According to HSE06, the Ca_Al–Ga_Al center in wurtzite aluminum nitride [P63mc] (charge +1, spin 1, about C1 symmetry, nucleus: Ca with 5 N at 2.16 to 2.86 Å, part of the defect, 2.22 Å from the atom with the most spin) (remark: the isotropic part lacks core polarization) has a principal ⁴³Ca hyperfine coupling smallest in magnitude of -15.2 MHz, a Ca-43 hyperfine principal value with the intermediate modulus of -23.0 MHz and a principal ⁴³Ca hyperfine coupling largest in magnitude of -28.1 MHz.